Relaxed structures from a DFT study of N on O's site near the interface of amorphous SiO2 on amorphous InGaZnO4

They can include metastable forms and reference structures, such as a clean host or a free molecule. Learned potentials proposed many of the starting structures, and made any amorphous part.

A periodic cell (Ga20In20NO149Si35Zn20, charge +5), relaxed in r2SCAN:
245
Lattice="11 0 0 0 11 0 0 0 26.3236" pbc="T T T"
Si 9.418 10.014 0.082
O 7.75 9.993 0.206
O 4.702 10.198 0.297
O 6.796 1.826 0.422
Zn 8.843 2.016 0.372
Zn 0.545 5.703 0.473
O 1.688 7.339 0.534
O 9.984 0.476 0.564
Ga 6.312 0.081 0.732
O 2.001 2.332 0.691
O 4.686 3.581 0.678
O 1.965 10.219 0.746
In 5.464 5.724 0.975
O 9.638 5.905 1.007
O 6.694 7.435 1.143
O 10.113 8.943 1.091
In 0.876 0.769 1.589
In 8.697 7.514 1.786
Ga 1.071 8.614 1.841
O 9.218 3.151 1.913
Zn 3.014 3.56 1.938
O 1.2 4.669 2.123
O 6.184 10.881 2.535
Zn 4.639 9.511 2.622
Ga 10.783 3.617 2.72
O 4.353 5.466 2.704
O 2.773 8.542 2.83
O 0.088 7.414 3.014
Zn 8.013 2.386 3.098
O 0.666 10.217 3.138
O 0.518 2.004 3.241
O 3.626 0.04 3.391
O 6.291 2.885 3.568
O 8.251 8.551 3.562
O 3.555 2.921 3.707
Zn 1.003 5.874 3.732
Zn 3.761 7.08 3.698
Zn 7.539 10.304 3.82
Ga 5.436 4.49 3.857
O 6.976 5.618 3.857
In 5.137 1.242 4.036
Ga 2.294 10.017 4.054
O 8.613 0.93 4.207
O 5.214 8.334 4.213
O 10.429 4.458 4.385
In 10.07 8.204 4.633
In 10.691 0.699 4.679
Zn 6.902 7.444 4.705
O 2.479 6.207 4.939
In 8.487 4.947 5.088
Ga 2.721 2.238 5.18
O 6.339 10.944 5.338
O 1.763 0.679 5.44
O 4.886 4.734 5.616
O 2.695 9.153 5.646
O 8.714 6.938 5.728
O 10.351 9.915 5.674
Zn 5.087 9.393 5.907
O 4.398 1.898 6.091
O 0.288 7.195 6.072
O 7.446 3.402 6.224
Zn 10.905 3.572 6.187
In 7.82 1.202 6.317
O 1.875 3.553 6.274
Ga 3.153 5.005 6.255
O 9.976 1.831 6.432
Ga 2.023 7.622 6.431
O 6.263 7.986 6.842
Ga 5.55 3.472 6.853
O 9.57 4.773 7.103
In 2.172 10.544 7.249
Ga 10.069 6.609 7.315
O 3.265 6.521 7.374
Zn 10.029 10.166 7.493
O 4.384 10.13 7.632
O 8.155 10.495 7.697
Ga 4.694 0.924 7.9
O 6.235 1.923 7.892
O 3.866 3.936 7.883
Zn 5.277 6.644 7.871
Ga 7.513 8.781 7.902
Ga 8.08 4.054 8.048
O 6.321 4.843 8.188
O 1.724 8.663 8.163
O 0.417 0.069 8.366
O 2.887 1.229 8.407
Zn 10.334 1.718 8.42
Ga 2.356 3.005 8.444
O 8.922 7.614 8.421
O 0.487 6.154 8.597
O 0.541 3.235 8.807
O 8.527 2.442 8.931
In 2.373 6.994 9.348
O 4.6 7.568 9.537
Zn 4.828 4.188 9.629
Ga 10.809 4.776 9.566
O 8.903 5.099 9.659
O 5.358 0.54 9.822
Ga 6.993 1.53 9.779
O 7.087 8.727 9.778
In 4.842 9.56 9.871
Zn 0.928 9.669 9.867
Ga 8.112 6.908 10.057
O 3.088 3.052 10.272
O 3.593 5.557 10.44
O 6.232 3.135 10.641
O 2.829 10.156 10.703
O 10.419 10.564 10.724
In 2.724 1.168 10.899
O 1.399 8.024 10.997
In 8.613 9.649 10.958
O 6.725 6.013 11.054
O 8.026 0.741 11.165
O 0.527 5.082 11.231
In 7.932 4.182 11.295
Ga 4.904 6.664 11.331
O 9.196 7.505 11.424
Zn 2.397 4.402 11.464
Ga 10.1 1.183 11.675
O 9.493 3.003 11.789
O 0.915 1.771 11.912
O 4.683 8.532 12.015
In 0.164 6.935 12.311
N 5.656 3.071 12.498
O 4.683 3.593 12.57
In 2.565 9.03 12.592
Zn 0.004 3.889 12.774
O 7.721 9.396 12.815
O 3.377 1.053 12.937
O 4.383 5.922 12.971
Zn 7.718 0.515 13.224
Ga 5.966 9.062 13.235
O 5.807 10.93 13.248
O 9.763 0.193 13.301
O 2.159 4.483 13.366
O 2.087 7.149 13.503
Zn 8.548 7.763 13.486
O 10.083 5.518 13.575
O 10.372 8.47 13.581
O 1.201 10.314 13.711
Si 3.008 5.81 13.846
Si 4.527 0.595 13.995
In 1.513 1.471 13.983
Si 10.624 9.989 14.044
O 10.788 2.662 14.276
O 6.438 7.636 14.264
O 7.993 2.07 14.44
O 3.881 10.178 14.672
O 4.998 1.871 14.794
O 6.431 5.013 14.839
Si 9.431 2.53 15.131
Si 9.686 5.466 15.157
O 8.503 6.615 15.244
Si 6.825 6.484 15.337
O 3.422 5.704 15.416
In 6.425 3.12 15.475
O 9.005 4.045 15.598
O 10.191 10.103 15.605
O 2.292 1.749 15.805
O 10.949 5.71 16.101
Si 3.992 9.882 16.315
O 9.744 1.586 16.387
O 5.361 10.665 16.625
Si 9.499 0.02 16.743
O 4.246 8.351 16.664
O 6.414 6.876 16.836
O 7.883 10.845 16.752
O 4.581 3.856 16.936
Si 3.506 5.143 16.925
O 2.719 10.484 17.071
Si 2.419 1.09 17.252
O 6.292 1.967 17.385
O 2.029 4.723 17.436
Si 6.537 0.293 17.496
Si 0.543 5.397 17.583
Si 5.152 7.451 17.688
Si 4.905 2.69 18.047
O 4.185 6.18 17.972
O 3.71 1.655 18.09
O 1.152 1.331 18.187
O 10.102 10.695 18.186
O 0.663 6.842 18.285
O 10.541 4.424 18.4
O 5.754 8.273 18.956
O 6.427 10.854 19.029
Si 10.94 0.767 19.082
O 9.942 2.005 19.4
O 5.383 3.264 19.445
Si 10.308 3.539 19.749
Si 1.145 7.313 19.746
O 2.629 7.967 19.659
Si 5.809 9.626 19.911
O 4.268 9.895 20.306
O 0.507 0.058 20.394
O 3.153 4.17 20.438
O 0.161 8.427 20.382
O 0.687 3.479 20.584
Si 4.715 3.955 20.747
O 9.108 4.155 20.669
O 1.217 6.023 20.714
Si 3.315 8.739 20.914
O 5.383 5.414 20.953
Si 1.742 4.556 21.116
O 6.606 9.57 21.311
Si 0.633 9.713 21.265
O 4.118 7.65 21.814
O 2.156 9.459 21.766
O 4.932 3.02 22.039
Si 8.815 3.934 22.245
Si 5.055 6.399 22.194
O 7.52 3.013 22.512
O 10.761 9.89 22.586
O 6.029 0.793 22.741
O 1.91 4.538 22.722
O 6.475 6.959 22.689
Si 6.679 10.31 22.784
O 10.183 3.359 22.898
O 8.944 8.012 22.869
Si 6.094 2.38 22.965
O 8.57 5.353 23.055
O 8.26 10.557 23.071
Si 7.944 6.837 23.302
Si 9.431 9.494 23.346
O 4.359 5.472 23.355
Si 2.921 4.929 23.904
O 6.012 9.462 23.98
O 5.776 2.749 24.529
Si 10.604 3.324 24.458
O 0.753 2.206 24.718
O 2.354 6.216 24.73
O 2.996 3.579 24.836
O 7.776 6.9 24.931
O 9.793 9.548 24.924
O 10.928 4.776 25.148
O 2.946 8.956 25.086
O 3.006 0.785 25.181
O 9.14 3.035 25.168
Si 2.24 2.239 25.389
In 8.761 5.123 25.65
In 6.242 8.319 25.607
Si 2.846 7.432 25.68
Si 3.157 10.337 25.938
Si 5.953 3.118 26.088
O 4.408 7.114 26.109
O 6.872 4.472 26.286

A periodic cell (Ga20In20NO149Si35Zn20, charge +4, net moment 1 μB), relaxed in r2SCAN:
245
Lattice="11 0 0 0 11 0 0 0 26.3236" pbc="T T T"
Si 9.407 10.015 0.092
O 7.739 10.006 0.202
O 4.716 10.207 0.244
O 6.786 1.833 0.41
Zn 8.835 2.026 0.388
Zn 0.533 5.711 0.485
O 1.672 7.353 0.529
O 9.98 0.482 0.554
Ga 6.303 0.093 0.738
O 2.001 2.337 0.673
O 4.671 3.592 0.657
O 1.98 10.23 0.73
In 5.457 5.734 0.979
O 9.625 5.92 0.998
O 10.095 8.949 1.107
O 6.685 7.446 1.15
In 0.883 0.768 1.574
In 8.687 7.515 1.808
O 9.201 3.159 1.925
Zn 3.006 3.563 1.937
Ga 1.071 8.613 1.864
O 1.187 4.669 2.117
O 6.183 10.86 2.532
Ga 10.775 3.614 2.724
O 4.348 5.462 2.701
Zn 4.656 9.489 2.66
O 2.779 8.533 2.829
O 0.083 7.405 3.023
Zn 8.016 2.378 3.13
O 0.682 10.212 3.11
O 0.509 1.996 3.22
O 3.639 0.023 3.385
O 6.27 2.874 3.507
O 8.248 8.542 3.581
O 3.535 2.901 3.686
Zn 3.75 7.068 3.715
Ga 5.444 4.484 3.845
O 6.983 5.61 3.849
Zn 0.991 5.858 3.752
Zn 7.537 10.296 3.834
In 5.135 1.238 4.05
Ga 2.296 10.02 4.061
O 8.62 0.911 4.205
O 5.214 8.312 4.226
O 10.427 4.464 4.381
In 10.698 0.68 4.664
Zn 6.899 7.424 4.735
In 10.063 8.167 4.66
O 2.476 6.191 4.942
In 8.48 4.936 5.11
Ga 2.712 2.231 5.172
O 6.347 10.939 5.336
O 1.774 0.653 5.412
O 4.876 4.71 5.594
O 2.676 9.124 5.638
O 8.698 6.926 5.74
O 10.42 9.884 5.66
Zn 5.103 9.389 5.913
O 4.379 1.886 6.064
O 0.282 7.143 6.093
O 7.451 3.381 6.18
Zn 10.908 3.57 6.192
O 1.871 3.548 6.255
Ga 3.155 4.983 6.26
In 7.844 1.203 6.35
O 10.022 1.813 6.386
Ga 2.015 7.602 6.447
Ga 5.569 3.47 6.841
O 6.254 7.966 6.839
O 9.562 4.748 7.111
In 2.179 10.521 7.242
O 3.256 6.495 7.381
Ga 10.086 6.563 7.361
Zn 10.048 10.13 7.475
O 4.368 10.119 7.609
O 8.179 10.434 7.653
O 6.233 1.889 7.816
Ga 4.687 0.912 7.885
O 3.876 3.917 7.88
Zn 5.272 6.628 7.888
Ga 7.519 8.735 7.9
Ga 8.082 4.034 8.091
O 6.344 4.863 8.108
O 1.719 8.631 8.164
O 0.43 0.036 8.35
O 2.886 1.222 8.392
Zn 10.382 1.691 8.382
O 8.91 7.557 8.435
Ga 2.369 2.998 8.476
O 0.472 6.111 8.646
O 8.553 2.33 8.765
O 0.55 3.22 8.813
In 2.368 6.959 9.366
O 4.578 7.569 9.537
Zn 4.848 4.155 9.641
Ga 10.794 4.726 9.631
Ga 7.017 1.525 9.722
O 8.881 5.027 9.704
O 5.373 0.525 9.779
O 7.084 8.718 9.762
In 4.851 9.554 9.877
Zn 0.951 9.662 9.876
Ga 8.114 6.858 10.073
O 3.093 3.046 10.286
O 6.339 3.145 10.38
O 3.624 5.533 10.446
O 2.823 10.163 10.702
O 10.435 10.552 10.721
In 2.764 1.17 10.934
In 8.621 9.64 10.921
O 1.416 8.012 11.007
O 8.038 0.733 11.122
O 6.705 6.033 11.061
O 0.575 5.071 11.257
Ga 4.899 6.674 11.345
In 7.836 4.155 11.407
O 9.206 7.491 11.416
Zn 2.485 4.386 11.539
Ga 10.112 1.183 11.653
O 9.506 2.998 11.71
O 0.931 1.764 11.918
O 4.697 8.597 11.994
In 0.173 6.929 12.327
N 5.95 3.074 12.512
O 4.89 3.505 12.621
In 2.573 9.032 12.603
Zn 10.985 3.881 12.748
O 7.719 9.411 12.768
O 3.374 1.016 12.972
O 4.353 6.098 13.007
Zn 7.713 0.547 13.168
Ga 5.978 9.079 13.227
O 9.756 0.206 13.29
O 5.826 10.944 13.308
O 2.183 4.53 13.407
Zn 8.534 7.769 13.458
O 10.063 5.516 13.571
O 2.028 7.196 13.563
O 10.349 8.479 13.573
O 1.188 10.316 13.717
Si 3.008 5.877 13.868
Si 4.526 0.588 14.033
In 1.502 1.472 13.987
Si 10.608 9.997 14.033
O 10.766 2.669 14.255
O 6.497 7.667 14.265
O 7.979 2.085 14.436
O 3.884 10.161 14.701
O 4.934 1.814 14.931
O 6.427 5.049 14.896
Si 9.417 2.544 15.124
Si 9.688 5.472 15.157
O 8.523 6.628 15.278
In 6.371 3.127 15.417
O 3.421 5.759 15.446
Si 6.848 6.517 15.36
O 9.008 4.056 15.606
O 10.176 10.112 15.598
O 2.196 1.782 15.836
O 10.965 5.709 16.089
Si 3.972 9.881 16.341
O 9.74 1.598 16.38
Si 9.489 0.034 16.731
O 4.194 8.351 16.713
O 5.351 10.626 16.69
O 6.423 6.951 16.845
O 7.875 10.857 16.751
O 4.575 3.869 16.931
Si 3.515 5.167 16.935
O 2.696 10.506 17.075
Si 2.393 1.11 17.263
O 6.287 1.972 17.383
Si 6.534 0.305 17.505
O 2.039 4.749 17.461
Si 0.549 5.414 17.575
Si 5.148 7.471 17.706
Si 4.903 2.696 18.029
O 4.217 6.176 18
O 3.699 1.672 18.082
O 1.158 1.338 18.247
O 10.092 10.714 18.179
O 0.657 6.867 18.271
O 10.541 4.451 18.401
O 5.751 8.289 18.979
O 6.454 10.876 19.048
Si 10.912 0.782 19.093
O 9.919 2.03 19.395
O 5.376 3.267 19.434
O 2.628 8.005 19.639
Si 10.295 3.562 19.742
Si 1.151 7.333 19.727
Si 5.819 9.649 19.916
O 4.278 9.926 20.313
O 0.429 0.072 20.427
O 3.141 4.149 20.438
O 0.161 8.433 20.381
O 0.667 3.498 20.587
Si 4.706 3.953 20.734
O 9.101 4.182 20.669
O 1.24 6.038 20.689
O 5.356 5.42 20.937
Si 3.315 8.769 20.898
Si 1.736 4.567 21.106
O 6.616 9.583 21.316
Si 0.619 9.719 21.271
O 2.154 9.494 21.744
O 4.103 7.667 21.798
O 4.934 3.023 22.03
Si 8.809 3.949 22.244
Si 5.037 6.41 22.175
O 7.519 3.019 22.501
O 10.775 9.854 22.615
O 1.894 4.566 22.713
O 6.463 6.96 22.658
O 6.037 0.8 22.753
Si 6.691 10.317 22.787
O 10.173 3.373 22.901
O 8.926 8.013 22.875
Si 6.095 2.39 22.962
O 8.553 5.361 23.062
O 8.274 10.566 23.072
O 4.344 5.488 23.341
Si 7.917 6.844 23.303
Si 9.428 9.487 23.36
Si 2.91 4.943 23.896
O 6.029 9.451 23.968
O 5.776 2.772 24.52
Si 10.593 3.334 24.461
O 0.745 2.216 24.706
O 2.347 6.223 24.732
O 2.988 3.584 24.812
O 7.736 6.903 24.928
O 9.781 9.532 24.938
O 10.919 4.786 25.149
O 2.941 8.959 25.07
O 3.001 0.793 25.154
O 9.133 3.041 25.174
Si 2.236 2.246 25.373
In 8.749 5.136 25.648
In 6.224 8.346 25.626
Si 2.835 7.443 25.681
Si 3.161 10.346 25.917
Si 5.945 3.128 26.085
O 4.395 7.125 26.114
O 6.866 4.48 26.291

A periodic cell (Ga20In20NO149Si35Zn20, charge +3), relaxed in r2SCAN:
245
Lattice="11 0 0 0 11 0 0 0 26.3236" pbc="T T T"
Si 9.373 10.035 0.123
O 7.706 10.021 0.212
O 6.722 1.835 0.326
O 4.648 10.213 0.275
Zn 8.772 2.05 0.451
Zn 0.504 5.702 0.512
O 1.611 7.368 0.541
O 9.939 0.5 0.588
O 1.958 2.376 0.64
O 4.619 3.65 0.563
Ga 6.253 0.112 0.714
O 1.91 10.264 0.699
In 5.443 5.743 0.966
O 9.602 5.889 1.042
O 10.038 8.942 1.127
O 6.717 7.417 1.164
In 0.87 0.82 1.589
Zn 2.946 3.654 1.862
In 8.703 7.479 1.919
Ga 0.945 8.625 1.88
O 9.11 3.099 2.031
O 1.088 4.681 2.159
O 6.122 10.865 2.5
O 4.28 5.468 2.647
Zn 4.544 9.497 2.567
Ga 10.671 3.629 2.794
O 2.639 8.526 2.819
O 10.917 7.426 3.076
O 0.611 10.253 3.062
O 6.125 2.895 3.203
O 3.532 0.014 3.292
O 0.494 2.035 3.276
Zn 7.91 2.359 3.289
O 3.434 2.886 3.547
Zn 3.644 7.06 3.663
O 8.172 8.515 3.679
Ga 5.393 4.481 3.782
Zn 0.834 5.868 3.803
In 5.026 1.278 3.898
O 6.929 5.605 3.889
Zn 7.377 10.252 3.876
O 5.122 8.31 4.109
Ga 2.214 10.019 4.051
O 8.553 0.808 4.224
O 10.275 4.495 4.433
In 10.633 0.627 4.629
Zn 6.763 7.393 4.744
In 9.95 8.126 4.803
O 2.372 6.226 4.911
Ga 2.523 2.274 4.99
O 1.749 0.632 5.343
In 8.316 4.897 5.277
O 6.145 10.982 5.294
O 4.753 4.729 5.498
O 2.657 9.086 5.614
O 10.756 9.792 5.65
O 7.208 3.163 5.82
Zn 4.963 9.355 5.816
O 4.263 1.984 5.863
O 8.59 6.91 5.896
O 1.747 3.585 6.085
Zn 10.79 3.567 6.223
Ga 3.046 4.96 6.21
O 0.165 7.006 6.179
O 10.002 1.766 6.342
In 7.779 1.162 6.363
Ga 1.904 7.574 6.411
Ga 5.522 3.499 6.718
O 6.095 7.918 6.753
O 8.226 10.149 7.123
O 9.328 4.623 7.225
In 2.026 10.484 7.176
Ga 4.473 0.959 7.414
O 3.121 6.449 7.365
Zn 10.055 10.101 7.384
Ga 9.926 6.451 7.465
O 4.286 10.148 7.536
O 6.046 1.774 7.781
O 3.819 3.898 7.813
Ga 7.432 8.623 7.794
O 6.332 4.873 7.86
Zn 5.138 6.626 7.875
O 1.597 8.606 8.12
O 2.815 1.208 8.229
O 0.347 0.01 8.358
Zn 10.329 1.684 8.353
Ga 2.383 2.956 8.544
Ga 7.899 3.949 8.464
O 8.411 2.09 8.565
O 8.668 7.402 8.57
O 0.555 3.174 8.789
O 0.293 6.051 8.758
In 2.239 6.94 9.336
O 6.891 9.352 9.437
O 4.421 7.667 9.456
Ga 6.696 1.516 9.629
Zn 4.875 4.241 9.6
In 4.734 9.657 9.678
Ga 10.801 4.579 9.766
O 8.893 4.773 9.921
Zn 0.925 9.691 9.875
O 6.567 3.342 9.984
O 5.113 0.643 10.107
Ga 8.191 6.561 10.22
O 3.196 3.034 10.271
O 3.587 5.574 10.372
In 8.42 9.978 10.652
O 2.753 10.169 10.657
O 10.354 10.59 10.69
O 6.522 6.217 10.782
In 3.212 1.14 11.011
O 1.374 8.025 10.994
O 7.747 1.022 11.185
Ga 4.84 6.773 11.239
O 0.71 5.026 11.292
O 9.283 7.311 11.442
O 9.992 2.804 11.501
Zn 2.621 4.369 11.549
In 8.021 3.327 11.568
Ga 10.577 1.071 11.787
O 1.329 1.601 12.027
O 4.68 8.637 12.014
In 0.218 6.879 12.33
O 5.211 3.675 12.397
In 2.585 9.032 12.541
O 7.721 9.414 12.47
Zn 0.221 3.878 12.855
O 4.404 6.074 12.928
N 6.243 3.528 12.953
O 3.63 0.801 13.055
Zn 7.826 0.439 13.211
Zn 8.587 7.783 13.217
Ga 6.065 8.984 13.154
O 9.842 0.12 13.286
O 2.294 4.488 13.429
O 2.093 7.17 13.521
O 10.206 5.452 13.613
O 10.378 8.419 13.608
O 6.045 10.744 13.737
Si 3.09 5.875 13.85
O 1.248 10.244 13.784
In 1.744 1.367 14.081
O 6.811 7.612 14.139
Si 10.665 9.92 14.085
Si 4.678 0.445 14.243
O 10.892 2.528 14.205
O 8.123 2.071 14.362
O 3.874 10.153 14.929
O 4.994 1.747 15.065
Si 9.544 2.5 15.099
In 6.412 3.166 15.238
O 6.497 5.161 15.217
Si 9.832 5.448 15.195
O 3.515 5.801 15.427
Si 7.071 6.619 15.436
O 8.718 6.602 15.446
O 9.17 4.008 15.589
O 10.197 10.06 15.635
O 2.23 1.812 15.952
O 0.153 5.65 16.08
O 9.822 1.56 16.368
Si 3.971 9.893 16.55
Si 9.538 0.016 16.76
O 6.56 7.345 16.776
O 7.926 10.856 16.814
O 4.629 3.83 16.854
Si 3.679 5.192 16.909
O 4.129 8.363 16.944
O 5.376 10.591 16.896
O 2.702 10.555 17.268
Si 2.447 1.168 17.393
O 6.367 1.964 17.436
O 2.213 4.851 17.524
Si 6.603 0.319 17.599
Si 0.692 5.444 17.588
Si 5.28 7.536 17.749
Si 4.996 2.729 18.005
O 4.522 6.12 17.951
O 3.769 1.733 18.169
O 10.178 10.741 18.203
O 0.711 6.918 18.257
O 1.212 1.433 18.371
O 10.68 4.475 18.412
Si 10.936 0.835 19.139
O 5.859 8.281 19.079
O 6.586 10.884 19.151
O 9.928 2.08 19.4
O 5.428 3.404 19.384
Si 10.355 3.602 19.744
Si 1.182 7.37 19.725
O 2.679 7.998 19.67
Si 5.9 9.659 19.981
O 4.341 9.935 20.321
O 3.168 4.237 20.435
O 0.205 8.486 20.372
O 0.395 0.128 20.498
O 0.705 3.505 20.625
Si 4.738 4.024 20.7
O 9.157 4.247 20.653
O 1.212 6.062 20.671
Si 3.355 8.8 20.912
O 5.39 5.48 20.975
Si 1.755 4.611 21.107
Si 0.643 9.757 21.293
O 6.644 9.581 21.406
O 2.192 9.559 21.726
O 4.105 7.705 21.854
O 4.949 3.039 21.96
Si 8.82 3.998 22.216
Si 5.042 6.447 22.221
O 7.524 3.068 22.44
O 1.896 4.64 22.711
O 6.451 7.013 22.736
O 10.821 9.833 22.658
O 6.07 0.84 22.76
Si 6.73 10.364 22.845
Si 6.105 2.438 22.917
O 10.149 3.396 22.914
O 8.924 8.056 22.892
O 8.553 5.405 23.03
O 8.319 10.617 23.1
Si 7.929 6.877 23.322
O 4.348 5.505 23.369
Si 9.453 9.515 23.392
Si 2.909 4.959 23.909
O 6.069 9.533 24.054
O 5.77 2.86 24.456
Si 10.561 3.335 24.476
O 0.714 2.211 24.68
O 2.964 3.568 24.766
O 2.355 6.211 24.788
O 7.774 6.918 24.948
O 9.78 9.554 24.973
O 2.978 0.8 25.136
O 2.894 8.963 25.074
O 9.117 3.037 25.212
O 10.899 4.787 25.16
Si 2.203 2.247 25.346
In 8.739 5.142 25.678
Si 2.805 7.46 25.721
In 6.262 8.351 25.664
Si 3.106 10.356 25.916
Si 5.912 3.16 26.036
O 4.374 7.182 26.162
O 6.855 4.489 26.285

A periodic cell (Ga20In20NO149Si35Zn20, charge +5), relaxed in r2SCAN:
245
Lattice="11 0 0 0 11 0 0 0 26.3236" pbc="T T T"
Si 9.419 10.03 0.079
O 7.754 10.015 0.212
Zn 8.826 2.017 0.331
O 6.785 1.847 0.364
Zn 0.587 5.732 0.436
O 4.641 10.25 0.355
O 9.986 0.495 0.541
O 1.695 7.384 0.55
O 1.983 2.381 0.643
O 4.693 3.637 0.625
Ga 6.299 0.105 0.674
O 1.909 10.267 0.697
In 5.506 5.761 0.966
O 9.693 5.868 1.066
O 6.8 7.412 1.136
O 10.113 8.957 1.084
In 0.873 0.844 1.572
Zn 3.003 3.661 1.827
Ga 1.008 8.677 1.827
O 9.235 3.082 1.907
In 8.787 7.498 1.873
O 1.197 4.72 2.108
Zn 4.545 9.587 2.486
O 6.18 10.945 2.484
O 4.332 5.525 2.644
Ga 10.765 3.674 2.693
O 2.689 8.609 2.804
O 10.982 7.492 3.045
Zn 8.035 2.342 3.12
O 0.631 10.309 3.083
O 3.569 0.112 3.3
O 0.579 2.096 3.267
O 6.32 2.947 3.501
O 3.61 2.994 3.557
Zn 3.706 7.137 3.614
O 8.237 8.57 3.619
Zn 0.924 5.939 3.707
Ga 5.376 4.506 3.799
Zn 7.418 10.281 3.825
In 5.122 1.307 3.876
O 6.934 5.649 3.862
Ga 2.255 10.086 4.029
O 5.179 8.396 4.051
O 8.588 0.853 4.22
O 10.34 4.528 4.33
In 10.685 0.714 4.63
Zn 6.813 7.462 4.682
In 10.022 8.257 4.741
Ga 2.63 2.33 4.947
O 2.421 6.315 4.871
In 8.421 4.987 5.103
O 6.183 0.01 5.297
O 1.818 0.727 5.344
O 4.814 4.853 5.543
O 2.694 9.169 5.6
O 10.782 9.904 5.69
O 8.642 6.992 5.809
Zn 4.963 9.357 5.777
O 4.424 2.089 5.903
O 1.825 3.651 5.982
Zn 10.886 3.613 6.117
O 0.209 7.137 6.127
O 7.337 3.316 6.221
Ga 3.059 5.044 6.162
In 7.773 1.148 6.32
O 9.984 1.848 6.345
Ga 1.944 7.657 6.383
O 6.112 7.926 6.716
Ga 5.479 3.603 6.778
O 9.491 4.761 7.047
O 8.237 10.203 7.178
In 2.035 10.564 7.165
O 3.123 6.498 7.344
Ga 4.579 0.949 7.368
Ga 9.945 6.599 7.375
Zn 10.066 10.199 7.425
O 4.323 10.148 7.511
Zn 5.143 6.648 7.821
Ga 7.404 8.671 7.788
O 3.856 3.969 7.851
O 6.182 1.585 7.968
Ga 8.045 3.991 7.995
O 6.317 4.849 8.072
O 1.654 8.684 8.125
O 2.918 1.24 8.182
Zn 10.409 1.784 8.324
O 0.379 0.104 8.388
O 8.645 7.43 8.531
Ga 2.475 2.965 8.579
O 0.646 3.287 8.695
O 0.309 6.198 8.692
O 8.597 2.389 8.776
In 2.252 6.959 9.314
O 4.398 7.634 9.427
O 6.821 9.276 9.455
Ga 10.845 4.699 9.609
In 4.639 9.616 9.622
Zn 4.997 4.33 9.66
Ga 6.423 1.364 9.836
O 8.924 4.828 9.751
Zn 0.915 9.646 9.845
Ga 8.13 6.517 10.152
O 4.964 0.467 10.349
O 3.181 2.99 10.317
O 3.569 5.58 10.438
O 6.267 3.107 10.486
O 6.454 6.137 10.731
In 8.419 9.721 10.687
O 2.68 10.11 10.698
O 10.337 10.412 10.708
In 8.268 3.044 10.853
O 1.337 7.943 10.995
O 7.769 0.828 11.071
In 3.118 1.1 11.102
O 0.627 4.979 11.245
Ga 4.821 6.815 11.192
O 9.163 7.345 11.405
Zn 2.524 4.34 11.497
O 10.025 2.628 11.621
Ga 10.58 0.875 11.809
O 1.284 1.477 12.086
O 4.619 8.533 12.07
In 0.132 6.824 12.287
In 2.511 8.963 12.539
O 7.68 9.353 12.549
Zn 0.171 3.788 12.816
O 5.131 3.629 12.975
N 5.638 4.625 12.953
O 4.429 5.97 12.986
O 3.611 0.944 13.139
Zn 7.798 0.425 13.162
Ga 6.002 8.978 13.201
O 9.819 0.032 13.331
Zn 8.525 7.72 13.281
O 2.293 4.398 13.4
O 2.111 7.07 13.486
O 10.207 5.376 13.594
O 10.35 8.33 13.616
O 5.999 10.763 13.671
O 1.228 10.152 13.831
Si 3.021 5.771 13.901
Si 10.639 9.825 14.126
In 1.721 1.292 14.156
O 6.674 7.532 14.158
Si 4.699 0.531 14.264
O 8.133 2.036 14.349
O 10.942 2.512 14.259
O 5.166 1.834 15.017
O 3.892 10.241 14.956
Si 9.567 2.434 15.088
O 6.463 5.017 15.107
Si 9.809 5.385 15.171
O 8.646 6.516 15.335
O 3.499 5.699 15.447
Si 6.998 6.507 15.406
In 6.652 3.06 15.554
O 9.141 3.941 15.602
O 10.169 9.959 15.671
O 2.383 1.76 15.968
O 0.099 5.635 16.081
O 9.834 1.487 16.35
Si 4.003 9.904 16.56
O 6.542 7.117 16.812
Si 9.547 10.953 16.788
O 4.223 8.358 16.857
O 5.386 10.64 16.922
O 7.93 10.839 16.853
O 4.639 3.818 16.958
Si 3.636 5.14 16.966
O 2.734 10.513 17.325
Si 2.49 1.131 17.432
O 6.398 1.971 17.518
O 2.157 4.785 17.518
Si 0.649 5.415 17.593
Si 6.625 0.298 17.662
Si 5.269 7.489 17.756
O 4.412 6.134 17.99
Si 4.992 2.719 18.109
O 10.201 10.704 18.223
O 1.205 1.434 18.322
O 3.792 1.693 18.252
O 0.709 6.883 18.262
O 10.63 4.446 18.394
Si 10.964 0.817 19.136
O 5.873 8.267 19.052
O 6.601 10.861 19.202
O 9.944 2.048 19.403
O 5.458 3.386 19.471
Si 10.357 3.576 19.74
Si 1.177 7.354 19.73
O 2.682 7.965 19.674
Si 5.896 9.622 20.001
O 4.335 9.903 20.304
O 0.209 8.491 20.354
O 0.483 0.128 20.477
O 3.199 4.292 20.463
O 0.732 3.508 20.59
O 9.147 4.211 20.63
O 1.192 6.063 20.701
Si 4.758 4.046 20.767
Si 3.357 8.769 20.915
O 5.459 5.484 21.027
Si 1.76 4.616 21.118
Si 0.667 9.751 21.28
O 6.612 9.533 21.44
O 2.2 9.516 21.745
O 4.133 7.695 21.858
O 4.934 3.06 22.028
Si 8.823 3.98 22.196
Si 5.072 6.454 22.26
O 7.532 3.052 22.452
O 10.817 9.866 22.623
O 6.059 0.836 22.738
O 1.901 4.616 22.728
O 8.934 8.06 22.838
Si 6.113 2.429 22.934
O 10.18 3.401 22.869
O 6.449 7.03 22.854
Si 6.719 10.364 22.853
O 8.563 5.399 22.98
O 8.31 10.614 23.087
Si 7.978 6.867 23.309
Si 9.456 9.518 23.349
O 4.358 5.503 23.385
Si 2.921 4.958 23.915
O 6.065 9.598 24.115
Si 10.601 3.352 24.425
O 5.801 2.82 24.49
O 0.745 2.226 24.667
O 2.998 3.583 24.801
O 2.378 6.218 24.798
O 7.905 6.92 24.947
O 9.791 9.537 24.931
O 3 0.806 25.146
O 9.145 3.064 25.148
O 10.936 4.799 25.128
O 2.95 8.976 25.082
Si 2.228 2.254 25.343
In 6.353 8.304 25.613
In 8.801 5.137 25.698
Si 2.872 7.467 25.71
Si 3.126 10.367 25.924
Si 5.964 3.16 26.052
O 4.445 7.18 26.135
O 6.9 4.498 26.281
